Simulation summary

DFT (r2SCAN) predicts that hexagonal MgTi5Ga3 in P63/mcm has a log moment slope with log volume of 7.04 and a hydrostatic bulk modulus of 115 GPa. DFT (r2SCAN) predicts that ScZr5Ru4 in P4/mmm has a log moment slope with log volume of 2.23 and a hydrostatic bulk modulus of 125 GPa. DFT (r2SCAN) predicts that tetragonal Nb2CrPt9 in P4/mmm has a log moment slope with log volume of 0.10 and a hydrostatic bulk modulus of 249 GPa. DFT (r2SCAN) gives tetragonal ScMn2Pd9 in P4/mmm a log moment slope with log volume of 0.21 and a hydrostatic bulk modulus of 160 GPa. DFT (r2SCAN) gives orthorhombic Mn3GeC in Cmcm a log moment slope with log volume of 1.05 and a hydrostatic bulk modulus of 125 GPa. DFT (r2SCAN) predicts that monoclinic Co2Ni8Zn in C2/m has a log moment slope with log volume of 0.77 and a hydrostatic bulk modulus of 206 GPa. DFT (r2SCAN) predicts that tetragonal LaMnAlGe2 in I-4m2 has a log moment slope with log volume of 0.55 and a hydrostatic bulk modulus of 77.8 GPa. DFT (r2SCAN) predicts that CoNiRh2 in I-4m2 has a log moment slope with log volume of 0.54 and a hydrostatic bulk modulus of 226 GPa. DFT (r2SCAN) predicts that rhombohedral Zr2Co3Pt in R-3m has a log moment slope with log volume of 1.27 and a hydrostatic bulk modulus of 165 GPa. DFT (r2SCAN) gives cubic Fe2HfAl in Fm-3m a log moment slope with log volume of 1.69 and a hydrostatic bulk modulus of 118 GPa. DFT (r2SCAN) gives rhombohedral LaCoNi2 in R-3m a log moment slope with log volume of 0.61 and a hydrostatic bulk modulus of 97.5 GPa. DFT (r2SCAN) predicts that orthorhombic ZrCoNi in Imma has a log moment slope with log volume of 2.51 and a hydrostatic bulk modulus of 164 GPa.